Calculated properties

Formula  System  Method  Remark  log10 vapour pressure (Pa) at 0 °C  log10 vapour pressure (Pa) at 25 °C  log10 vapour pressure (Pa) at 50 °C  log10 vapour pressure (Pa) at 100 °C  Sublimation temperature T_sub at a vapour pressure of 1 mmHg [K]
solid Cu(hfac)2  molecular crystal, space group P-1, 1 formula unit per primitive cell  r2SCAN-D4//rev-vdW-DF2  the same calculation in rev-vdW-DF2 missed its lab check on differences between like compounds; melting and decomposition are ignored; this method overstates metal-organics' vapor pressures, on average over tenfold; a very soft mode may overstate the entropy and pressure  -2.8  -1.0  0.6  3.0  353